First-principles data

formula  case  functional  remark  s-projected atomic spin population (PAW sphere) [electrons]  p contribution to the atom's net spin in its projector augmented-wave (PAW) sphere [electrons]  d-orbital spin population in the atom's PAW sphere [electrons]
amorphous InGaZnO4 (cooled at 270 K/ps)  Ga atom (neighbours O at 1.82, 1.83, 1.83 and 1.90 Å; nearest metal Zn at 2.97 Å; 4.44 Å from the defect) at an O vacancy (charge +1; the missing O was bonded to 1 In and 3 Zn; nearest metals In at 1.6 Å, Zn at 1.9 Å, Zn at 2.3 Å, Zn at 2.4 Å and Ga at 3.6 Å)  HSE06 on r²SCAN geometries  a learned potential made the glass; this form is never the stable one in HSE06  0.004  0.007  0.001